At the r2SCAN+rVV10 level, individual Mg atom on free-standing graphene with a pore-6 defect (six atoms of one ring removed) and 6 O substitutionals on the rim sites (at the top of the penetration barrier) shows a distance from the sheet's mid-plane of 1.03 Å, a Bader charge of Mg of 0.66 e, a shortest Mg-O distance of 2.42 Å and a deformation energy of the sheet of 0.07 eV.
At the r2SCAN level, an O atom (bonded to 1 In, 1 Ga and 2 Zn; 2.72 Å from the defect) at an O vacancy holding two H (charge +2; as one H on metal and a hydroxyl; the missing O was bonded to 1 In and 2 Ga; nearest metals Ga at 1.9 Å, Ga at 2.1 Å, In at 2.3 Å, Zn at 2.9 Å and Zn at 3.1 Å) in non-crystalline InGaZnO<sub>4</sub> (remark: such values missed their lab check; a learned potential made the glass; includes a lasting rearrangement of the glass) shows a quadrupole coupling C_Q of ¹⁷O of -2.34 MHz and a field-gradient asymmetry η of 0.39.
According to PBEsol, the [1-10]-oriented step edge on the (110) face of cubic AlNi (Pm-3m) (unreconstructed single-layer step, vicinal (3 3 -1) surface, terrace width 8.6 Å, most stable edge termination in PBEsol at mid-range chemical potentials, lowest-coordinated atom 7-fold Al, excess of 0.5 Al atoms per period relative to bulk plus terraces, for the 7-fold coordinated Al atom (cutoff 2.98 Å)) has an outward displacement from the bulk site (normal to the vicinal surface) of -0.11 Å and a mean change in its bond lengths from the bulk of -1.5 %.
According to r2SCAN with HSE06 band edges, substitutional boron on the nitrogen site in wurtzite AlN (P6<sub>3</sub>mc) (at the chemical-potential limit giving the lowest formation energy, Δμ(B) = -0.09 eV, Δμ(N) = -3.26 eV (elemental references)) (remark: not checked against measurements) has a formation energy with Fermi level at valence band top (charge +1) of 2.16 eV, a formation energy with Fermi level at valence band top (charge 0) of 4.27 eV, a formation energy with Fermi level at valence band top (charge -1) of 7.26 eV, a formation energy with Fermi level at valence band top (charge -2) of 11.07 eV and a formation energy with Fermi level in mid gap of 4.27 eV.
According to r2SCAN on r2SCAN+rVV10 geometries, an isolated slab with 6 metal-atom layers built from bulk P42/nmc ZrO<sub>2</sub> in the (101) orientation (surface cell repeated 1 by 2, nothing adsorbed, indexed using cell edges of 3.6, 3.6 and 5.2 Å) (remark: not checked against measurements) has a surface energy (mean of both faces) of 1.22 J/m², an energy relative to the bulk monoclinic (P21/c) phase of 367.5 meV per cation, an energy of the crystal that it was cut from relative to the bulk monoclinic (P21/c) phase of 79.8 meV per cation and a magnitude of the difference between its faces' vacuum levels of 0.00 eV.
At the r2SCAN+rVV10 level, a top In atom (originally bonded to 6 F) carrying 3 HCOO (the surface has 3 F fewer) on InF<sub>3</sub> (01-12) (A = 1.17 nm² per surface cell) (remark: a state may be metastable) shows a Bader charge of the In atom of 2.18 e, a total Bader charge of the ligands of -1.94 e, an outward displacement of the In atom of 0.09 Å, a length of the In atom's shortest bond to the surface of 2.06 Å and a number of the In atom's remaining bonds to the surface of 3.
At the optB88-vdW//rev-vdW-DF2 level, Ta(CH<sub>3</sub>) on N-terminated ε-TaN(10-11) (remark: the same calculation in rev-vdW-DF2 missed its lab check) shows a formation energy (against Ta(s), CH4(g) and H2(g)) of 0.79 eV.
According to PBEsol, alpha-Ca (remark: not checked against measurements) has a ballistic conductance per area (across the (001) plane) of 0.640 ×10¹⁵ S/m², a ballistic conductance per area (across the (110) plane) of 0.577 ×10¹⁵ S/m², a ballistic conductance per area (across the (111) plane) of 0.579 ×10¹⁵ S/m² and a ballistic conductance per area (mean over all planes) of 0.597 ×10¹⁵ S/m².
At the ωB97X-D3(BJ) level, gaseous SiCpCl3⁺ (doublet, cation of: trichloro(cyclopentadienyl)silane) shows a shortest Si-C distance (center to ligand) of 1.932 Å, a longest Si-C distance (center to ligand) of 3.667 Å, a Si-Cl distance (center to ligand) of 2.002 Å, a smallest Cl-Si-Cl angle of 112 degrees, a largest Cl-Si-Cl angle of 113 degrees and a smallest Cl-Si-Cp angle of 84 degrees.
According to r2SCAN, w-Ga<sub>0.75</sub>Sc<sub>0.25</sub>N:La with La at 16.7% of cation sites (0 GPa, one Ga<sub>28</sub>Sc<sub>12</sub>La<sub>8</sub>N<sub>48</sub> quasirandom supercell, spatially uniform +P to −P switching through P6_3/mmc) (remark: not checked against measurements) has a switching barrier of 221.8 meV per formula unit, an energy of the reversed state relative to the start, with the dopants left in place of -9.1 meV per formula unit and a spontaneous polarization (half the charge switched along c) of 104.7 μC/cm².
At the rev-vdW-DF2 level, bilayer PtSe<sub>2</sub> stacked AbC AcB with one layer rotated in plane by 180° (2 GPa out-of-plane compression, bottom-to-top site notation, anions capitalized) (remark: not checked against measurements; sensitive to the choice of valence shells) shows an interlayer spacing between the facing atomic planes of 2.597 Å.
At the PBE0-D3(BJ)/SMD//B3LYP-D4 with no outer waters level, the aqueous conversion of [Zr(OH)(H2O)6]³⁺ (pentagonal bipyramidal, singlet) to [Zr(OH)(H2O)7]³⁺ (dodecahedral, singlet) (atom balance closed with H2O(liq)) (remark: not checked against measurements) shows a standard Gibbs energy change at 25 °C of -0.6 kJ/mol.
At the r2SCAN+rVV10 level, a wurtzite-phase Al<sub>0.67</sub>Sc<sub>0.33</sub>N(0001) capacitor with SrO-terminated SrMoO<sub>3</sub>(001) top and bottom electrodes shorted together (8 cation planes thick, ordered alloy with zigzag chains of the rarer cation, cubic perovskite SrMoO3 strained to fit the film, abrupt single-domain model) (remark: not checked against measurements; an electrode reconstructed; sensitive to spin; carriers spilled into the film in r2SCAN+rVV10, so barriers and fields reflect a pinned band edge, not the interface) shows an electric displacement field in the film's middle of 61.7 μC/cm².
At the PBEsol on HSE06 geometries level, interstitial In in zinc-blende InP (F-43m) (charge +2, spin 1/2, about Td symmetry, nucleus: In with 4 P at 2.62 Å and 6 In at 3.14 Å, part of the defect and with the most spin) (remark: the isotropic part lacks core polarization) shows an isotropic ¹¹⁵In hyperfine coupling a of 5848 MHz and an axial ¹¹⁵In hyperfine coupling b (A∥ = a + 2b) of 0.00 MHz.
According to PBEsol, the band of the antisymmetric N-H stretch of hydrogen-bonded NH2 bonded to N (mixed with the N-H stretch of NH bonded to Mo and N; one mode per cell) at the reacting site after the step N-MoF5* + N2H4 → N-MoF4(NHNH2)* + HF (earlier: MoF6 binds at N-H and loses F as HF; one surface proton had also moved) on β-Si<sub>3</sub>N<sub>4</sub>(0001) (NH<sub>2</sub>: 6.0 nm⁻², NH: 6.0 nm⁻²) (A<sub>cell</sub> = 1.5 nm²) (remark: the product may have lower forms) has a mean length of the stretching bonds of 1.028 Å.
At the LC-ωPBE level, a C dangling-bond center (C occupying an outermost-layer Si site, three back bonds to C) near the interface in model 4 of SiO<sub>2</sub> on the (0001) and (000-1) faces of 4H-SiC (0.9 Å into the 4H-SiC from interface 1, the Si face, (0001), of 4H-SiC against SiO2, total charge 0, reaction: C• + H2S → C-SH + H) (remark: one path at one site in one model; the released atom ends up bonded, not free; not checked against measurements) shows a forward barrier of 0.97 eV, a reverse barrier of 2.56 eV and a reaction energy (final less initial state) of -1.59 eV.
According to rev-vdW-DF2, the band of the symmetric Si-C stretch of CH3 bonded to Si (mixed with the motion of the slab's own bonds; one mode per cell) at the reacting site after the step SiMe3(NMe2) → SiMe3* + NMe2* on bare α-Al2O3(0001) (1.4 nm² cell) (remark: the product may have lower forms) has a mean length of the stretching bonds of 1.875 Å.
According to HSE06 on r2SCAN geometries, an O atom (bonded to 4 In; 3.88 Å from the defect) at an O vacancy (charge 0; the missing O was bonded to 3 In and 1 Zn; nearest metals Zn at 1.7 Å, In at 2.1 Å, In at 2.1 Å, In at 2.6 Å and In at 3.5 Å) in amorphous phase of In-Ga-Zn-O with 2:1:1 cation stoichiometry (remark: such values missed their lab check; a learned potential made the glass) has a quadrupole coupling C_Q of ¹⁷O of 2.10 MHz.
At the ωB97M-V//ωB97X-D3(BJ) level, gaseous CrO2(NH2)2 (name: diamidodioxochromium) (remark: a structure keeps a stray imaginary mode; spin-contaminated) shows a change in the cation's energy on relaxing from the neutral's geometry of -0.18 eV.
According to PBE0-D3(BJ)//ωB97X-D3(BJ), the gas-phase EI fragmentation SnCl<sub>2</sub>(OH<sub>2</sub>) + e⁻ → [SnCl(OH<sub>2</sub>)]⁺ + Cl + 2e⁻ (remark: not checked against measurements) has a thermochemical threshold energy at 0 K of 10.47 eV.
According to transition-state theory on rev-vdW-DF2//r2SCAN+rVV10, the reaction [C6H6N]* + TiCl4 → Cl* + [C6H6N]TiCl3 at a full inhibitor layer of aniline (bound by aniline → C6H6N* + ½ H2; 4.5 per nm²) on clean (100) surface of TiN (1.78 nm² supercell, gas pressure 10 Pa) (remark: not checked against measurements; from a constrained structure, not a true saddle; its electronic state is in doubt; the true top may be higher; with estimated vibrations) has a Arrhenius activation energy of the reaction from the adsorbed state (250 °C) of 2.70 eV and a log10 of the rate constant of the reaction from the adsorbed state in s⁻¹ (250 °C) of -15.0.
According to HISS, oxygen vacancy in amorphous In–Ga–Zn–O (In:Ga:Zn = 2:1:2) (161-atom cell, configuration 1) (remark: a learned potential made the glass; not checked against measurements) has a transition level below conduction band (+2/0, between each charge's most stable site) of -0.21 eV.
At the r2SCAN level, Pb at the Σ7 (321)[-111] symmetric tilt grain boundary in fcc Al (most stable site, one solute atom per 1.19 nm²) shows a shortest Pb-Al distance from the solute of 2.96 Å, a Bader charge of the Pb solute of -0.39 e and a Voronoi volume of the Pb solute of 21.3 Å³.
According to ωB97M-V//PBE0-D3(BJ), the gas-phase reaction BMe2(StBu) → BMe2(SH) + Me2C=CH2 (remark: not checked against measurements) has an activation enthalpy at 298 K (one step) of 248.4 kJ/mol, a Gibbs energy of activation at 298 K and 1 bar (one step) of 240 kJ/mol, a Gibbs energy of activation at 500 K and 1 bar (one step) of 237 kJ/mol and a Gibbs energy of activation at 700 K and 1 bar (one step) of 234 kJ/mol.
At the r2SCAN level, H bound to the Si vacancy in orthorhombic Si<sub>2</sub>Ti (Fddd) (H with 1 Si and 2 Ti neighbors) shows a vibrational energy ħω of H in the fixed host (lowest of three modes) of 71 meV, a vibrational energy ħω of H in the fixed host (middle of three modes) of 115 meV and a vibrational energy ħω of H in the fixed host (highest of three modes) of 158 meV.
According to optB88-vdW//rev-vdW-DF2, cyclo-[CCCHCHCH] on Si-terminated CoSi<sub>2</sub>(111) (remark: the same calculation in rev-vdW-DF2 missed its lab check) has a formation energy (against CH4(g) and H2(g)) of 6.08 eV.
At the transition-state theory on r2SCAN+rVV10 with PBEsol's prefactor level, a single rhodium adatom on Rh(111) under a 3% biaxial compressive strain (remark: not checked against measurements; the program warned about an electronic state; the slab's magnetism may be an artefact) shows a rate per path of hopping in the easiest direction (25 °C) of 1.2e+10 s⁻¹ and a rate per path of hopping in the easiest direction (100 °C) of 3.4e+10 s⁻¹.
At the HISS level, substitutional F at the O site in a-InGaZnO with In:Ga:Zn = 2:1:3 (O site with initial bond lengths O–In = 2.05, 2.28, 2.29 Å and O–Zn = 2.16 Å) (remark: a learned potential made the glass; not checked against measurements; one site in one model; the ion has left its site, so it's more like an interstitial near a neutral vacancy) shows a transition level below conduction band (+1/-1) of -1.11 eV.
According to LAK + Landauer transport, the fcc Cu Σ11 (113)[1-10] symmetric tilt GB with W at the boundary (taking the place of copper atoms, 4.72 solute atoms per square nanometre) (remark: the same calculation in r2SCAN missed its lab check on pure metals' clean boundaries; may not be converged) has a specific resistance added to the clean boundary's of 1.15 fΩ m², a specific resistance of 1.22 fΩ m², a mean electron reflection probability of 58.0 % and a Landauer conductance per area of 0.4762 ×10¹⁵ S/m².
At the r2SCAN on r2SCAN+rVV10 geometries level, a substrate-free Hf<sub>0.5</sub>Zr<sub>0.5</sub>O<sub>2</sub> film 6 cation layers thick, cut parallel to the (100) plane of the monoclinic P21/c crystal (alternately stacked Hf and Zr planes, NH replacing O at a coverage of 2 per 27 Å² cell on each face) (remark: not checked against measurements; sensitive to the arrangement of H) shows a magnitude of the difference between its faces' vacuum levels of 0.00 eV.
At the r2SCAN level, zinc- and silicon-codoped wurtzite AlN, with 16.7% and 16.7% of cation sites occupied, respectively ((0001) film, -1% biaxial strain, one Al<sub>32</sub>Zn<sub>8</sub>Si<sub>8</sub>N<sub>48</sub> SQS, single-domain) (remark: not checked against measurements) shows a piezoelectric constant e33 of 0.98 C/m², a piezoelectric constant e31 of -0.57 C/m², a piezoelectric constant e15 of -0.36 C/m² and a piezoelectric constant e31,f of a clamped film of -0.83 C/m².
According to RPBE//rev-vdW-DF2, the hydrogen transfer step MeC(NiPr)2* + CH<sub>3</sub>OH* → MeC(NiPr)(NHiPr)* + CH<sub>3</sub>O* on Co(0001) (HiPr-amd: N,N'-diisopropylacetamidine, iPr-amd: N,N'-diisopropylacetamidinate) has an activation barrier from the separately adsorbed reactants of 0.82 eV.